Q: What does SevenNet-l3i5 (machine-learned potential) give for LiIrTe2 (P-3m1)?
A: The bulk modulus B0 is 39 GPa.

Q: What does rev-vdW-DF2 give for the cesium lithium selenide CsLiSe (P4/nmm, no. 129)?
A: The bulk modulus B0 is 22 GPa.

Task: estimate the rVV10 result for Ti3S2Se4 (P-3m1, no. 164).
Answer: bulk modulus B0 40 GPa

Task: estimate the PET-OMAD-S (machine-learned potential) result for rutile GeO2 (P42/mnm).
Answer: bulk modulus B0 228 GPa
In the lab, it shows a bulk modulus of 250 GPa (rutile type).